Computed values

[SCAN] LiMgFeO3 (space group Imm2), +1.5% uniaxial strain along [001], other dimensions held: largest spin moment on one atom = 4.054 μB
[OFR2] HfTaS2Se2 (space group C2/m), -2.25% biaxial strain in the (100) plane: density of states within about 0.2 eV of the Fermi level = 0.331 states/eV per atom